{"formula": "interstitial H near the SiO2/Si(111) interface", "case": "0.1 Å inside a-SiO2 from interface 2, Si coordination number 2 (q = +1) and 1 (q = -1)", "xc": "DFT-r2SCAN", "remark": "one site in one model; the same calculation in HSE06 missed its lab check", "transition level above valence band of Si (+1/-1) [eV]": 0.64}